First-principles data

formula; system; method; remark; result
amorphous Al2O3 with 7.2 OH per nm²; "reaction O-[C4H12NSi]* + HfCl4 → O-HfCl3* + [C4H12NSi]Cl at a full inhibitor layer of bis(dimethylamino)dimethylsilane (bound by SiMe2(NMe2)2 + H* → SiC4H12N* + C2H7N; 1.8 per nm²), 1.11 nm² cell"; r2SCAN+rVV10; "an unconfirmed saddle; one patch of a glass that a learned potential made; the slab has a lower form"; "transition-state Si–Cl distance (reacting atoms) 2.17 Å; transition-state Hf–O distance (reacting atoms) 2.47 Å; transition-state Si–O distance (reacting atoms) 2.21 Å; transition-state Hf–Cl distance (reacting atoms) 2.67 Å"
amorphous Ta2O5 surface bearing 4.7 OH groups per nm²; "reaction O-[C3H9Si]* + MoCl5 → O-MoCl4* + [C3H9Si]Cl at a full inhibitor layer of (dimethylamino)trimethylsilane (bound by SiMe3(NMe2) + H* → SiC3H9* + C2H7N; 3.9 per nm²), 1.27 nm² supercell"; r2SCAN+rVV10; "an unconfirmed saddle; one patch of a glass that a learned potential made; other bonds change too; the slab has a lower form"; "transition-state Si–Cl distance (reacting atoms) 2.40 Å; transition-state Mo–O distance (reacting atoms) 1.78 Å; transition-state Si–O distance (reacting atoms) 1.98 Å; transition-state Mo–Cl distance (reacting atoms) 2.51 Å"
a-Si2N2O surface with 1.7 NH2 nm⁻², 3.4 OH nm⁻² and 3.4 NH nm⁻²; "reaction O-[C3H9Si]* + HfCl4 → O-HfCl3* + [C3H9Si]Cl at a full inhibitor layer of (dimethylamino)trimethylsilane (bound by SiMe3(NMe2) + H* → SiC3H9* + C2H7N; 2.5 per nm²), less one molecule per cell,, 1.18 nm² supercell"; r2SCAN+rVV10; "one patch of a glass that a learned potential made; the slab has a lower form"; "transition-state Si–Cl distance (reacting atoms) 2.55 Å; transition-state Hf–O distance (reacting atoms) 2.11 Å; transition-state Si–O distance (reacting atoms) 2.22 Å; transition-state Hf–Cl distance (reacting atoms) 2.47 Å"
O-terminated TiN(111) with 1 ML O on the sites of the next N layer and H on 1/3 of the O atoms; "reaction O-[C5H13O2Si]* + MoCl5 → O-MoCl4* + [C5H13O2Si]Cl at a full inhibitor layer of trimethoxy(propyl)silane (bound by Si(nPr)(OMe)3 + H* → SiC5H13O2* + CH4O; 1.8 per nm²), 1.62 nm² supercell"; r2SCAN+rVV10; -; "transition-state Si–Cl distance (reacting atoms) 3.02 Å; transition-state Mo–O distance (reacting atoms) 2.72 Å; transition-state Si–O distance (reacting atoms) 3.42 Å; transition-state Mo–Cl distance (reacting atoms) 3.44 Å"
amorphous TiO2 with 4.1 OH per nm²; "reaction O-[C5H13O2Si]* + HfCl4 → O-HfCl3* + [C5H13O2Si]Cl* at a full inhibitor layer of trimethoxy(propyl)silane (bound by Si(nPr)(OMe)3 + H* → SiC5H13O2* + CH4O; 2.0 per nm²), less one molecule per cell,, 1.46 nm² cell"; r2SCAN+rVV10; one patch of a glass that a learned potential made; "transition-state Si–Cl distance (reacting atoms) 2.26 Å; transition-state Hf–O distance (reacting atoms) 2.07 Å; transition-state Si–O distance (reacting atoms) 2.21 Å; transition-state Hf–Cl distance (reacting atoms) 2.57 Å"
SiOCH, modeled as methylated amorphous SiO2 with 2.8 Si-CH3 and 1.4 OH per nm²; "reaction O-[C3H9Si]* + MoCl5 → O-MoCl4* + [C3H9Si]Cl at a full inhibitor layer of (dimethylamino)trimethylsilane (bound by SiMe3(NMe2) + H* → SiC3H9* + C2H7N; 0.7 per nm²), 1.45 nm² supercell"; r2SCAN+rVV10; "one patch of a glass that a learned potential made; the slab may have a lower form"; "transition-state Si–Cl distance (reacting atoms) 2.48 Å; transition-state Mo–O distance (reacting atoms) 2.16 Å; transition-state Si–O distance (reacting atoms) 2.37 Å; transition-state Mo–Cl distance (reacting atoms) 2.38 Å"
bare tungsten(110); "reaction Si2Cl6 → Si(SiCl3)Cl2* + Cl* at a full inhibitor layer of (dimethylamino)trimethylsilane (bound by SiMe3(NMe2) → SiC5H14N* + ½ H2; 2.0 per nm²), less one molecule per cell,, 1.48 nm² supercell"; r2SCAN+rVV10; "an unconfirmed saddle; other bonds change too"; "transition-state Si–Cl distance (reacting atoms) 2.14 Å; transition-state Cl–W distance (reacting atoms) 3.05 Å"